Rb₂SeBr₆ (#225) was studied in r2SCAN+rVV10, where its E_form equals -1.06 eV atom⁻¹.